Simulation summary

formula; space group; theory; result; observed
GaSbO3; R-3; rev-vdW-DF2; "density 5.26 g/cm3; energy relative to competing phases 34 meV atom⁻¹"; -
strontium beryllium germanide (Sr₄Be₄Ge₁₉); I-43m, no. 217; r2SCAN; "density 5.29 g/cm3; energy relative to competing phases 24 meV atom⁻¹; cohesive energy (E_coh) 3.79 eV per atom"; -
LiSiSe₂; P-1, no. 2; r2SCAN; "density 3.53 g/cm3; energy relative to competing phases -6 meV atom⁻¹; cohesive energy (E_coh) 3.69 eV per atom"; -
Li-Co-Ni compound Li₂Co₁₂Ni₇; P3m1, no. 156; r2SCAN; "density 8.24 g/cm3; energy relative to competing phases 39 meV atom⁻¹; cohesive energy (E_coh) 4.38 eV per atom; electronic DOS g(E_F) 0.64 per eV per atom"; -
RbMnCoAs2; I-4m2; r2SCAN; "density 5.11 g/cm3; energy relative to competing phases 19 meV atom⁻¹; cohesive energy (E_coh) 3.36 eV per atom; electronic DOS g(E_F) 0.28 per eV per atom"; -
Nb-Mn-Be compound Nb₁₅Mn₁₆Be; Fm-3m, no. 225; r2SCAN; "density 8.48 g/cm3; energy relative to competing phases 101 meV atom⁻¹; cohesive energy (E_coh) 4.67 eV per atom; electronic DOS g(E_F) 0.44 per eV per atom"; -
barium bismuth oxide (Ba₂Bi₂O₅); P-3, no. 147; r²SCAN+rVV10; "density 5.27 g/cm3; energy relative to competing phases 120 meV atom⁻¹; cohesive energy (E_coh) 4.68 eV per atom"; -
cubic CdSe; F-43m, no. 216; r²SCAN+rVV10; "density 5.60 g/cm3; energy relative to competing phases -376 meV atom⁻¹; cohesive energy (E_coh) 2.74 eV per atom"; "density = 5.66 g/cm³ (zinc blende); CdSe (P63mc): cohesive energy = 484 kJ/mol (heats of formation)"